Relaxed structures from a DFT study of Cu substituting for Al at the Σ7 (321)[-111] symmetric tilt grain boundary in CsCl-type NiAl

They can include metastable forms and reference structures, such as a clean host or a free molecule. Learned potentials proposed many of the starting structures, and made any amorphous part.

A periodic cell (Al101CuNi102), relaxed in r2SCAN with the first 30 atoms held:
204
Lattice="8.267 -6.1864 0 6.6136 6.1864 0 0 0 26.4882" pbc="T T T"
Ni 4.889 -1.065 0.619
Ni 9.85 -1.065 0.619
Al 2.415 -1.02 0.623
Al 7.375 -1.02 0.623
Al 12.336 -1.02 0.623
Ni 6.543 5.121 0.619
Al 7.396 -4.945 1.087
Al 4.09 1.241 1.087
Al 9.05 1.241 1.087
Ni 1.607 1.285 1.193
Ni 6.567 1.285 1.193
Ni 11.527 1.285 1.193
Al 2.444 1.019 24.663
Al 7.404 1.019 24.663
Al 12.364 1.019 24.663
Ni 3.351 -1.249 24.97
Al 5.839 -1.201 24.968
Ni 8.311 -1.249 24.97
Al 10.8 -1.201 24.968
Ni 13.272 -1.249 24.97
Al 7.493 4.985 24.968
Ni 8.145 -5.233 25.117
Ni 4.839 0.953 25.117
Ni 9.799 0.953 25.117
Ni 6.596 -3.211 26.038
Al 9.125 -3.242 26.006
Al 5.818 2.944 26.006
Al 10.779 2.944 26.006
Ni 3.29 2.975 26.038
Ni 8.25 2.975 26.038
Ni 6.433 -2.782 2.069
Ni 11.392 -2.784 2.07
Al 3.996 -2.746 2.14
Al 8.956 -2.746 2.136
Al 5.65 3.441 2.14
Ni 8.086 3.403 2.074
Al 0.768 -0.505 2.798
Ni 3.264 -0.475 2.78
Al 5.727 -0.504 2.799
Ni 8.224 -0.472 2.777
Al 10.687 -0.504 2.796
Ni 13.184 -0.471 2.773
Ni 8.146 -4.514 3.527
Ni 4.835 1.671 3.528
Ni 9.798 1.671 3.531
Al 2.371 1.669 3.56
Al 7.33 1.67 3.561
Al 12.289 1.671 3.554
Al 7.347 -2.289 4.321
Al 12.303 -2.292 4.321
Al 9 3.893 4.327
Ni 4.885 -2.3 4.362
Ni 9.838 -2.295 4.356
Ni 6.531 3.888 4.367
Ni 1.572 -0.089 5.074
Al 4.051 -0.086 5.096
Ni 6.535 -0.089 5.075
Al 9.012 -0.084 5.095
Ni 11.492 -0.083 5.069
Al 13.968 -0.084 5.082
Ni 6.522 -4.057 5.852
Al 9.006 -4.071 5.856
Ni 3.22 2.122 5.87
Al 5.69 2.108 5.858
Ni 8.178 2.121 5.871
Al 10.653 2.112 5.869
Ni 3.243 -1.866 6.623
Ni 8.211 -1.87 6.622
Al 10.678 -1.856 6.625
Al 5.717 -1.848 6.643
Ni 4.904 4.318 6.611
Al 7.377 4.334 6.647
Al 2.368 0.345 7.35
Al 12.291 0.365 7.344
Ni 8.14 -5.836 7.365
Al 7.33 0.344 7.351
Ni 9.792 0.324 7.413
Ni 4.832 0.351 7.409
Al 7.348 -3.627 8.138
Ni 4.875 -3.573 8.2
Ni 9.831 -3.608 8.169
Al 4.029 2.571 8.187
Ni 6.519 2.575 8.162
Al 9.01 2.555 8.154
Ni 11.583 -1.392 8.849
Ni 6.629 -1.425 8.924
Al 5.762 4.794 8.947
Al 4.095 -1.381 8.984
Al 9.101 -1.442 9.026
Ni 8.265 4.765 8.964
Al 8.963 -5.42 9.589
Al 5.662 0.733 9.643
Ni 8.095 0.734 9.604
Al 10.629 0.734 9.636
Ni 3.116 0.784 9.6
Ni 13.056 0.77 9.612
Ni 8.179 -3.192 10.4
Al 7.422 3.041 10.428
Ni 9.897 3.035 10.418
Ni 4.974 3.062 10.41
Al 5.749 -3.052 10.497
Cu 10.695 -2.995 10.513
Al 12.321 -1.048 11.316
Ni 6.68 5.178 11.376
Al 2.524 -1.014 11.455
Al 7.486 -1.022 11.451
Al 7.376 -5.024 11.743
Ni 1.572 1.205 11.7
Al 9.04 1.216 11.727
Al 4.044 1.282 11.7
Ni 6.554 1.261 11.739
Ni 11.532 1.26 11.736
Ni 5.065 -0.912 11.876
Ni 10.03 -0.896 12.053
Al 9.104 -2.961 12.7
Al 5.771 3.332 12.731
Ni 6.645 -2.98 12.806
Al 4.101 -2.931 12.76
Ni 8.258 3.235 12.769
Ni 11.628 -2.933 12.864
Ni 5.013 1.1 13.843
Ni 8.323 -5.079 13.879
Al 2.531 1.047 13.851
Al 7.498 1.031 13.862
Al 12.45 1.022 13.883
Ni 9.987 1.075 13.875
Al 5.812 -1.222 14.321
Al 7.457 4.98 14.297
Ni 3.323 -1.272 14.403
Ni 8.299 -1.291 14.387
Al 10.785 -1.23 14.395
Ni 13.264 -1.273 14.505
Ni 6.774 -3.383 15.326
Ni 3.47 2.783 15.341
Ni 8.434 2.798 15.295
Al 9.217 -3.414 15.373
Al 5.909 2.765 15.362
Al 10.869 2.761 15.381
Ni 1.684 0.492 16.008
Al 4.179 0.51 16.024
Ni 6.641 0.492 16.01
Al 9.137 0.514 16.039
Ni 11.606 0.494 16.049
Al 14.102 0.521 16.049
Al 2.575 -1.656 16.785
Ni 5.07 -1.656 16.766
Ni 10.025 -1.662 16.793
Al 12.494 -1.66 16.825
Al 7.538 -1.649 16.791
Ni 6.725 4.526 16.767
Al 5.869 -3.876 17.57
Ni 8.336 -3.87 17.606
Al 2.561 2.298 17.57
Ni 5.029 2.304 17.599
Al 7.523 2.304 17.552
Ni 9.988 2.309 17.604
Al 0.897 0.095 18.33
Ni 3.376 0.091 18.306
Al 5.857 0.093 18.331
Ni 8.331 0.098 18.314
Al 10.813 0.096 18.349
Ni 13.292 0.103 18.322
Al 4.213 -2.1 19.102
Ni 6.691 -2.11 19.104
Al 9.171 -2.099 19.113
Ni 11.646 -2.115 19.114
Al 5.866 4.086 19.102
Ni 8.342 4.072 19.091
Ni 6.662 1.88 19.845
Al 7.5 -4.322 19.883
Ni 9.969 -4.308 19.854
Al 4.192 1.858 19.877
Al 9.151 1.863 19.878
Ni 11.624 1.882 19.86
Al 2.582 -0.347 20.587
Ni 5.076 -0.336 20.644
Al 7.542 -0.342 20.592
Al 12.503 -0.344 20.596
Ni 6.728 5.854 20.64
Ni 10.035 -0.333 20.652
Al 5.865 -2.551 21.394
Ni 8.346 -2.589 21.44
Al 10.824 -2.554 21.397
Ni 5.039 3.595 21.433
Al 7.518 3.634 21.387
Ni 10 3.595 21.434
Ni 6.611 -4.753 22.159
Al 9.131 -4.788 22.212
Ni 3.304 1.43 22.153
Al 5.825 1.401 22.208
Ni 8.265 1.434 22.154
Al 10.784 1.401 22.215
Ni 1.835 -0.779 22.842
Ni 6.795 -0.774 22.845
Ni 11.756 -0.776 22.846
Al 4.256 -0.722 22.878
Al 9.217 -0.721 22.882
Al 5.911 5.463 22.877
Al 7.479 -3.126 23.731
Ni 4.994 -3.027 23.658
Ni 9.955 -3.028 23.659
Al 4.173 3.059 23.728
Al 9.132 3.061 23.729
Ni 6.649 3.159 23.655

A periodic cell (Al101CuNi102), relaxed in r2SCAN with the first 30 atoms held:
204
Lattice="8.267 -6.1864 0 6.6136 6.1864 0 0 0 26.4882" pbc="T T T"
Ni 4.889 -1.065 0.619
Ni 9.85 -1.065 0.619
Al 2.415 -1.02 0.623
Al 7.375 -1.02 0.623
Al 12.336 -1.02 0.623
Ni 6.543 5.121 0.619
Al 7.396 -4.945 1.087
Al 4.09 1.241 1.087
Al 9.05 1.241 1.087
Ni 1.607 1.285 1.193
Ni 6.567 1.285 1.193
Ni 11.527 1.285 1.193
Al 2.444 1.019 24.663
Al 7.404 1.019 24.663
Al 12.364 1.019 24.663
Ni 3.351 -1.249 24.97
Al 5.839 -1.201 24.968
Ni 8.311 -1.249 24.97
Al 10.8 -1.201 24.968
Ni 13.272 -1.249 24.97
Al 7.493 4.985 24.968
Ni 8.145 -5.233 25.117
Ni 4.839 0.953 25.117
Ni 9.799 0.953 25.117
Ni 6.596 -3.211 26.038
Al 9.125 -3.242 26.006
Al 5.818 2.944 26.006
Al 10.779 2.944 26.006
Ni 3.29 2.975 26.038
Ni 8.25 2.975 26.038
Ni 6.428 -2.783 2.072
Ni 11.388 -2.784 2.073
Al 3.991 -2.745 2.139
Al 8.952 -2.746 2.14
Al 5.645 3.441 2.142
Ni 8.081 3.404 2.072
Al 0.764 -0.504 2.802
Ni 3.26 -0.471 2.779
Al 5.723 -0.503 2.799
Ni 8.219 -0.471 2.777
Al 10.684 -0.504 2.799
Ni 13.18 -0.472 2.78
Ni 8.138 -4.515 3.534
Ni 4.831 1.672 3.534
Ni 9.791 1.672 3.53
Al 2.363 1.67 3.564
Al 7.323 1.671 3.561
Al 12.283 1.671 3.56
Al 7.335 -2.29 4.322
Al 12.296 -2.292 4.326
Al 8.989 3.897 4.325
Ni 4.871 -2.295 4.364
Ni 9.83 -2.297 4.365
Ni 6.525 3.889 4.369
Ni 1.564 -0.086 5.086
Al 4.041 -0.081 5.101
Ni 6.525 -0.085 5.077
Al 9 -0.081 5.095
Ni 11.483 -0.085 5.077
Al 13.961 -0.084 5.099
Ni 6.512 -4.06 5.865
Al 8.989 -4.075 5.868
Ni 3.204 2.125 5.874
Al 5.681 2.112 5.869
Ni 8.164 2.127 5.866
Al 10.641 2.114 5.863
Ni 3.229 -1.866 6.618
Ni 8.19 -1.866 6.614
Al 5.702 -1.848 6.641
Al 10.663 -1.849 6.644
Ni 4.884 4.317 6.621
Al 7.355 4.336 6.652
Ni 8.123 -5.845 7.41
Ni 4.821 0.345 7.417
Ni 9.774 0.348 7.402
Al 2.354 0.355 7.369
Al 7.31 0.357 7.356
Al 12.27 0.353 7.352
Ni 4.853 -3.585 8.189
Al 7.335 -3.622 8.155
Ni 9.814 -3.582 8.196
Al 4.027 2.56 8.163
Ni 6.499 2.595 8.203
Al 8.985 2.565 8.156
Ni 6.583 -1.417 8.919
Ni 11.543 -1.425 8.929
Ni 8.239 4.767 8.942
Al 4.067 -1.393 8.979
Al 9.03 -1.39 8.978
Al 5.722 4.79 8.991
Al 8.948 -5.443 9.637
Al 10.594 0.738 9.632
Ni 3.111 0.779 9.637
Ni 8.054 0.779 9.609
Ni 13.016 0.779 9.6
Al 5.622 0.728 9.668
Ni 8.202 -3.141 10.419
Ni 4.889 3.015 10.434
Ni 9.858 3.033 10.417
Al 5.721 -3.062 10.481
Al 10.679 -3.083 10.492
Al 7.373 3.114 10.489
Al 7.445 -1.01 11.424
Al 12.406 -1.016 11.422
Al 2.494 -1.019 11.453
Al 7.355 -4.981 11.719
Ni 1.554 1.226 11.733
Al 9.016 1.21 11.73
Ni 6.542 1.255 11.743
Ni 11.5 1.25 11.727
Ni 10 -0.956 11.794
Ni 5.047 -0.944 11.842
Al 4.008 1.207 11.822
Ni 6.697 5.224 11.806
Ni 6.616 -2.961 12.786
Al 4.085 -2.937 12.756
Al 9.053 -2.941 12.757
Ni 11.558 -2.914 12.791
Ni 8.256 3.221 12.801
Al 5.724 3.258 12.77
Ni 8.302 -5.094 13.851
Cu 2.546 1.03 13.899
Al 7.5 1.031 13.879
Al 12.457 1.047 13.869
Ni 5.067 1.089 13.887
Ni 9.98 1.087 13.866
Al 5.827 -1.222 14.316
Al 10.782 -1.203 14.312
Al 7.509 5.028 14.284
Ni 3.357 -1.307 14.424
Ni 8.312 -1.28 14.444
Ni 13.272 -1.257 14.434
Al 9.284 -3.465 15.337
Ni 6.81 -3.381 15.306
Ni 3.524 2.839 15.292
Ni 8.451 2.808 15.309
Al 5.945 2.776 15.377
Al 10.888 2.768 15.377
Al 4.148 0.528 15.996
Ni 6.646 0.487 16.034
Al 9.146 0.518 16.04
Ni 11.608 0.492 16.021
Al 14.105 0.518 16.034
Ni 1.67 0.474 16.08
Ni 10.043 -1.671 16.747
Al 2.594 -1.656 16.795
Al 7.556 -1.66 16.793
Al 12.513 -1.654 16.793
Ni 5.086 -1.649 16.764
Ni 6.743 4.534 16.765
Al 2.585 2.305 17.546
Al 5.886 -3.88 17.554
Ni 8.362 -3.88 17.579
Ni 5.047 2.306 17.596
Al 7.537 2.305 17.559
Ni 10.003 2.309 17.601
Al 0.903 0.092 18.345
Ni 3.386 0.101 18.307
Al 5.862 0.095 18.333
Ni 8.337 0.096 18.31
Al 10.822 0.09 18.33
Ni 13.297 0.097 18.311
Al 4.223 -2.099 19.098
Ni 6.702 -2.116 19.093
Al 9.184 -2.101 19.094
Ni 11.658 -2.115 19.095
Al 5.875 4.087 19.098
Ni 8.352 4.069 19.1
Ni 9.981 -4.302 19.845
Ni 6.669 1.883 19.849
Ni 11.633 1.881 19.844
Al 7.509 -4.324 19.869
Al 4.2 1.864 19.874
Al 9.16 1.86 19.876
Al 2.588 -0.344 20.587
Ni 5.076 -0.331 20.641
Al 7.546 -0.346 20.588
Ni 10.039 -0.336 20.64
Al 12.507 -0.345 20.588
Ni 6.734 5.853 20.644
Al 5.87 -2.551 21.386
Ni 8.352 -2.59 21.429
Al 10.831 -2.552 21.388
Ni 5.046 3.596 21.433
Al 7.524 3.634 21.39
Ni 10.005 3.596 21.432
Ni 6.617 -4.753 22.148
Al 9.137 -4.785 22.206
Ni 3.31 1.433 22.151
Al 5.83 1.401 22.208
Ni 8.27 1.432 22.151
Al 10.791 1.4 22.206
Ni 1.839 -0.775 22.843
Ni 6.799 -0.777 22.843
Ni 11.76 -0.777 22.843
Al 4.26 -0.723 22.877
Al 9.22 -0.722 22.877
Al 5.914 5.466 22.878
Al 7.482 -3.127 23.726
Ni 4.998 -3.027 23.654
Ni 9.959 -3.028 23.655
Al 4.176 3.06 23.727
Al 9.136 3.06 23.727
Ni 6.651 3.159 23.656

A periodic cell (Al101CuNi102), relaxed in r2SCAN with the first 30 atoms held:
204
Lattice="8.267 -6.1864 0 6.6136 6.1864 0 0 0 26.4882" pbc="T T T"
Ni 4.889 -1.065 0.619
Ni 9.85 -1.065 0.619
Al 2.415 -1.02 0.623
Al 7.375 -1.02 0.623
Al 12.336 -1.02 0.623
Ni 6.543 5.121 0.619
Al 7.396 -4.945 1.087
Al 4.09 1.241 1.087
Al 9.05 1.241 1.087
Ni 1.607 1.285 1.193
Ni 6.567 1.285 1.193
Ni 11.527 1.285 1.193
Al 2.444 1.019 24.663
Al 7.404 1.019 24.663
Al 12.364 1.019 24.663
Ni 3.351 -1.249 24.97
Al 5.839 -1.201 24.968
Ni 8.311 -1.249 24.97
Al 10.8 -1.201 24.968
Ni 13.272 -1.249 24.97
Al 7.493 4.985 24.968
Ni 8.145 -5.233 25.117
Ni 4.839 0.953 25.117
Ni 9.799 0.953 25.117
Ni 6.596 -3.211 26.038
Al 9.125 -3.242 26.006
Al 5.818 2.944 26.006
Al 10.779 2.944 26.006
Ni 3.29 2.975 26.038
Ni 8.25 2.975 26.038
Ni 6.431 -2.781 2.071
Ni 11.392 -2.781 2.073
Al 3.995 -2.744 2.138
Al 8.956 -2.744 2.14
Al 5.649 3.443 2.141
Ni 8.086 3.405 2.07
Al 0.766 -0.501 2.799
Ni 3.263 -0.47 2.776
Al 5.727 -0.5 2.798
Ni 8.222 -0.468 2.777
Al 10.686 -0.503 2.799
Ni 13.182 -0.471 2.779
Ni 8.142 -4.511 3.531
Ni 4.836 1.677 3.531
Ni 9.796 1.675 3.527
Al 2.367 1.673 3.56
Al 7.328 1.675 3.56
Al 12.288 1.673 3.558
Al 7.342 -2.284 4.322
Al 12.304 -2.285 4.329
Al 8.995 3.9 4.321
Ni 4.877 -2.291 4.359
Ni 9.837 -2.294 4.368
Ni 6.533 3.895 4.365
Ni 1.567 -0.082 5.079
Al 4.045 -0.078 5.092
Ni 6.528 -0.077 5.077
Al 9.006 -0.077 5.093
Ni 11.49 -0.081 5.074
Al 13.967 -0.079 5.096
Ni 6.52 -4.053 5.858
Al 8.997 -4.072 5.867
Ni 3.213 2.13 5.862
Al 5.689 2.123 5.865
Ni 8.172 2.134 5.867
Al 10.65 2.118 5.861
Ni 3.241 -1.865 6.611
Ni 8.204 -1.862 6.617
Al 5.714 -1.846 6.636
Al 10.674 -1.843 6.644
Ni 4.898 4.333 6.633
Al 7.367 4.344 6.65
Al 12.279 0.365 7.342
Ni 8.131 -5.849 7.41
Ni 4.829 0.347 7.396
Al 2.361 0.359 7.353
Al 7.322 0.364 7.351
Ni 9.783 0.351 7.4
Al 7.353 -3.618 8.15
Al 4.041 2.572 8.138
Ni 4.87 -3.579 8.193
Ni 9.832 -3.576 8.201
Ni 6.52 2.618 8.196
Al 9.001 2.572 8.152
Ni 6.607 -1.417 8.91
Ni 11.551 -1.405 8.912
Ni 8.253 4.78 8.941
Al 4.084 -1.386 8.967
Al 9.047 -1.389 8.986
Al 5.725 4.815 9.043
Al 8.967 -5.436 9.633
Al 5.661 0.728 9.633
Al 10.618 0.733 9.633
Ni 3.127 0.804 9.597
Ni 8.078 0.787 9.602
Ni 13.032 0.813 9.575
Ni 8.225 -3.162 10.423
Ni 4.921 2.969 10.373
Ni 9.876 3.031 10.405
Al 5.743 -3.048 10.49
Al 10.737 -3.033 10.496
Al 7.397 3.13 10.492
Al 2.556 -1.015 11.427
Al 7.474 -1.013 11.418
Cu 12.529 -1.023 11.397
Al 7.355 -5.045 11.709
Ni 10.054 -0.955 11.738
Al 4.082 1.203 11.729
Al 9.035 1.203 11.726
Ni 1.612 1.269 11.722
Ni 6.561 1.263 11.734
Ni 11.514 1.261 11.717
Ni 6.832 5.248 11.849
Ni 5.089 -0.948 11.915
Al 9.064 -2.919 12.748
Al 5.716 3.312 12.707
Al 4.105 -2.951 12.756
Ni 6.645 -2.987 12.792
Ni 11.571 -2.994 12.817
Ni 8.281 3.21 12.804
Ni 8.323 -5.106 13.85
Al 2.534 1.026 13.862
Al 7.494 1.023 13.868
Al 12.452 1.005 13.852
Ni 5.024 1.078 13.864
Ni 9.98 1.07 13.862
Al 5.824 -1.242 14.334
Al 10.775 -1.23 14.301
Al 7.465 4.956 14.322
Ni 3.343 -1.289 14.427
Ni 8.301 -1.284 14.453
Ni 13.243 -1.288 14.45
Ni 6.779 -3.409 15.315
Ni 3.475 2.783 15.323
Ni 8.436 2.787 15.317
Al 9.219 -3.434 15.371
Al 10.873 2.747 15.38
Al 5.914 2.757 15.359
Ni 1.687 0.48 16.014
Al 4.183 0.504 16.036
Ni 6.645 0.48 16.021
Al 9.143 0.506 16.039
Ni 11.606 0.476 16.017
Al 14.102 0.504 16.031
Al 2.581 -1.664 16.796
Ni 5.075 -1.671 16.77
Al 7.539 -1.668 16.8
Ni 10.034 -1.669 16.765
Al 12.5 -1.667 16.801
Ni 6.727 4.518 16.765
Al 5.872 -3.896 17.562
Ni 8.338 -3.888 17.601
Al 2.565 2.293 17.562
Ni 5.034 2.299 17.599
Al 7.524 2.295 17.559
Ni 9.991 2.3 17.604
Al 0.899 0.085 18.332
Ni 3.376 0.088 18.313
Al 5.858 0.085 18.335
Ni 8.334 0.09 18.314
Al 10.819 0.085 18.334
Ni 13.298 0.088 18.314
Al 4.215 -2.108 19.103
Ni 6.69 -2.122 19.1
Al 9.175 -2.108 19.101
Ni 11.651 -2.122 19.1
Al 5.869 4.078 19.101
Ni 8.345 4.065 19.099
Ni 9.971 -4.313 19.85
Al 7.501 -4.333 19.878
Al 4.194 1.854 19.877
Ni 6.665 1.873 19.85
Al 9.154 1.854 19.879
Ni 11.624 1.872 19.851
Al 2.583 -0.351 20.59
Al 7.543 -0.351 20.59
Al 12.504 -0.352 20.59
Ni 5.076 -0.341 20.644
Ni 10.037 -0.341 20.643
Ni 6.731 5.845 20.642
Al 5.865 -2.559 21.391
Ni 8.347 -2.597 21.433
Al 10.826 -2.559 21.39
Ni 5.041 3.589 21.433
Al 7.519 3.628 21.39
Ni 10 3.59 21.435
Ni 6.612 -4.759 22.154
Al 9.132 -4.791 22.211
Ni 3.305 1.428 22.154
Al 5.826 1.396 22.211
Ni 8.265 1.428 22.155
Al 10.786 1.396 22.212
Ni 1.835 -0.781 22.843
Ni 6.796 -0.781 22.843
Ni 11.756 -0.781 22.843
Al 4.257 -0.727 22.877
Al 9.217 -0.727 22.877
Al 5.911 5.459 22.877
Al 7.48 -3.128 23.728
Ni 4.996 -3.029 23.657
Ni 9.956 -3.03 23.657
Al 4.174 3.058 23.728
Al 9.133 3.058 23.729
Ni 6.649 3.157 23.656

A slab (Al101CuNi102), relaxed in r2SCAN with the first 30 atoms held:
204
Lattice="8.267 -6.1864 0 6.6136 6.1864 0 0 0 38.38" pbc="T T F"
Al 2.469 1.008 17.353
Al 7.429 1.008 17.353
Al 12.389 1.008 17.353
Ni 3.372 -1.266 17.664
Ni 8.333 -1.266 17.664
Ni 13.293 -1.266 17.664
Al 5.861 -1.213 17.665
Al 10.822 -1.213 17.665
Al 7.515 4.973 17.665
Ni 8.164 -5.253 17.869
Ni 4.858 0.933 17.869
Ni 9.818 0.933 17.869
Al 9.157 -3.253 18.703
Ni 6.627 -3.219 18.742
Al 5.85 2.933 18.703
Al 10.81 2.933 18.703
Ni 3.32 2.967 18.742
Ni 8.281 2.967 18.742
Ni 4.914 -1.077 19.807
Ni 9.875 -1.077 19.807
Al 2.439 -1.022 19.806
Al 7.399 -1.022 19.806
Al 12.36 -1.022 19.806
Ni 6.568 5.109 19.807
Al 7.417 -4.951 20.29
Al 4.11 1.235 20.29
Al 9.071 1.235 20.29
Ni 1.628 1.28 20.394
Ni 6.588 1.28 20.394
Ni 11.548 1.28 20.394
Al 7.51 0.944 6.488
Al 12.48 0.935 6.487
Al 2.593 0.936 6.555
Ni 9.95 0.87 6.649
Ni 8.302 -5.307 6.657
Ni 5.022 0.875 6.713
Al 5.899 -1.263 7.142
Al 10.864 -1.27 7.116
Al 7.559 4.921 7.11
Ni 3.419 -1.192 7.329
Ni 8.375 -1.185 7.308
Ni 13.339 -1.183 7.31
Al 9.204 -3.423 7.827
Al 5.897 2.766 7.847
Al 10.853 2.758 7.811
Ni 6.754 -3.421 7.934
Ni 3.46 2.784 7.928
Ni 8.412 2.777 7.944
Ni 1.686 0.534 8.78
Al 9.165 0.535 8.791
Al 14.131 0.539 8.796
Ni 6.684 0.554 8.768
Ni 11.643 0.553 8.775
Cu 4.181 0.548 8.877
Ni 5.075 -1.728 9.46
Al 7.54 -1.679 9.485
Ni 10.032 -1.715 9.47
Al 12.502 -1.666 9.488
Al 2.601 -1.647 9.495
Ni 6.734 4.487 9.466
Al 5.902 -3.876 10.231
Al 2.625 2.275 10.205
Al 7.563 2.312 10.232
Ni 10.05 2.311 10.249
Ni 8.406 -3.876 10.255
Ni 5.114 2.35 10.265
Al 0.896 0.081 11.042
Al 5.83 0.091 10.997
Ni 8.326 0.084 11.025
Al 10.82 0.082 11.029
Ni 13.297 0.091 11.039
Ni 3.355 0.069 11.095
Al 4.229 -2.115 11.8
Ni 6.7 -2.119 11.764
Al 9.188 -2.111 11.792
Ni 11.66 -2.134 11.76
Al 5.882 4.08 11.798
Ni 8.361 4.06 11.773
Ni 10.004 -4.312 12.53
Ni 6.691 1.872 12.531
Al 9.179 1.856 12.548
Ni 11.651 1.871 12.54
Al 7.527 -4.323 12.551
Al 4.223 1.862 12.554
Al 2.583 -0.36 13.304
Al 7.544 -0.356 13.283
Al 12.504 -0.361 13.289
Ni 5.077 -0.332 13.33
Ni 10.033 -0.337 13.333
Ni 6.721 5.853 13.343
Al 5.883 -2.555 14.074
Ni 8.365 -2.6 14.12
Al 10.844 -2.557 14.075
Ni 5.056 3.589 14.129
Al 7.535 3.629 14.077
Ni 10.014 3.58 14.128
Ni 6.633 -4.757 14.832
Ni 3.327 1.43 14.837
Ni 8.285 1.428 14.83
Al 9.157 -4.792 14.892
Al 5.849 1.393 14.891
Al 10.809 1.389 14.894
Ni 1.853 -0.79 15.543
Ni 6.812 -0.788 15.537
Ni 11.774 -0.791 15.541
Al 4.277 -0.729 15.573
Al 9.234 -0.73 15.573
Al 5.929 5.461 15.578
Ni 5.027 -3.039 16.344
Ni 9.987 -3.038 16.345
Ni 6.68 3.149 16.345
Al 7.509 -3.147 16.425
Al 4.202 3.038 16.428
Al 9.161 3.036 16.428
Al 4.008 -2.751 21.327
Ni 6.446 -2.78 21.26
Al 8.968 -2.751 21.327
Ni 11.406 -2.78 21.26
Al 5.662 3.436 21.327
Ni 8.099 3.406 21.26
Al 0.785 -0.502 21.992
Ni 3.281 -0.479 21.967
Al 5.745 -0.502 21.992
Ni 8.241 -0.479 21.968
Al 10.705 -0.502 21.992
Ni 13.201 -0.479 21.967
Ni 8.153 -4.515 22.727
Ni 4.846 1.671 22.727
Ni 9.806 1.671 22.727
Al 2.381 1.669 22.752
Al 7.341 1.669 22.752
Al 12.302 1.668 22.752
Ni 4.89 -2.286 23.544
Al 7.353 -2.288 23.516
Ni 9.85 -2.286 23.544
Al 12.313 -2.288 23.516
Ni 6.544 3.9 23.544
Al 9.007 3.899 23.515
Ni 1.589 -0.087 24.286
Al 4.06 -0.08 24.293
Ni 6.549 -0.087 24.286
Al 9.02 -0.08 24.293
Ni 11.51 -0.087 24.286
Al 13.981 -0.08 24.293
Al 8.999 -4.068 25.035
Al 5.693 2.118 25.035
Al 10.653 2.118 25.035
Ni 6.522 -4.063 25.052
Ni 3.216 2.123 25.052
Ni 8.176 2.123 25.052
Ni 3.23 -1.849 25.814
Al 5.711 -1.846 25.832
Ni 8.191 -1.849 25.815
Al 10.671 -1.846 25.832
Ni 4.884 4.337 25.815
Al 7.364 4.34 25.832
Ni 8.175 -5.825 26.603
Al 2.395 0.36 26.588
Ni 4.868 0.362 26.602
Al 7.355 0.36 26.588
Ni 9.828 0.362 26.603
Al 12.315 0.36 26.588
Ni 4.845 -3.621 27.324
Al 7.335 -3.621 27.34
Ni 9.805 -3.622 27.324
Al 4.029 2.565 27.34
Ni 6.498 2.565 27.324
Al 8.989 2.566 27.34
Al 4.06 -1.401 28.136
Ni 6.553 -1.397 28.135
Al 9.02 -1.401 28.136
Ni 11.513 -1.397 28.135
Al 5.713 4.785 28.136
Ni 8.206 4.789 28.135
Al 9.003 -5.382 28.885
Ni 3.227 0.773 28.906
Al 5.696 0.805 28.884
Ni 8.187 0.773 28.905
Al 10.657 0.805 28.884
Ni 13.148 0.773 28.905
Al 5.676 -3.171 29.576
Ni 8.149 -3.157 29.598
Al 10.636 -3.171 29.576
Ni 4.842 3.03 29.598
Al 7.329 3.016 29.576
Ni 9.803 3.03 29.598
Ni 4.908 -0.939 30.438
Ni 9.869 -0.939 30.438
Ni 6.562 5.247 30.438
Al 2.398 -0.943 30.556
Al 7.358 -0.943 30.556
Al 12.318 -0.943 30.556
Ni 1.572 1.298 31.058
Ni 6.532 1.298 31.058
Ni 11.492 1.298 31.058
Al 7.364 -4.97 31.259
Al 4.057 1.216 31.259
Al 9.017 1.216 31.259
Ni 6.454 -2.831 31.722
Ni 11.414 -2.831 31.722
Ni 8.108 3.356 31.722
Al 4.02 -2.767 31.887
Al 8.98 -2.767 31.886
Al 5.674 3.419 31.887
